Simulation summary

crystal	space group	functional	result
scheelite-type NH4ReO4	-	r2SCAN+rVV10	O 2p orbital occupancy per atom 4.7; O 2p-band center vs. VBM (occupied states) -1.63 eV
magnesium mercury nickel fluoride (MgHgNiF6)	P-31c	r2SCAN+U	average spin moment per Ni atom including induced moments 2 μ_B
RbCu2P2S6	P-1	r2SCAN+rVV10	V/N 24.6 Å3/atom
BaHfS3	Pnma	r²SCAN	principal component of the electric field gradient at the barium site 3.96 ×10²¹ V/m²; EFG asymmetry parameter η at the Ba site 0.89; absolute value of the nuclear quadrupole coupling constant of barium 22.6 MHz; highest nuclear quadrupole resonance frequency of barium 12.7 MHz; principal component of the electric field gradient at the hafnium site 1.19 ×10²¹ V/m²; EFG asymmetry parameter η at the Hf site 0.52